Computed values

Formula & Space group & System & Functional & Result \\
\hline
cubic diamond (carbon) & - & substitutional Pd atom (PdC) & DD-RSH-CAM & (2+/+) level relative to the valence band maximum 1.23 eV; (2+/+) level's depth below the conduction band minimum 4.35 eV; (+/0) level relative to the valence band maximum 2.52 eV; (+/0) level's depth below the conduction band minimum 3.06 eV; (0/-) level relative to the valence band maximum 3.85 eV; (0/-) level's depth below the conduction band minimum 1.72 eV \\
orthorhombic barium hydroxide iodide & Pnma & I antisite on the O site (IO) & HSE06 & (+/-) level relative to the valence band maximum 2.73 eV; (+/-) level's depth below the conduction band minimum 2.55 eV \\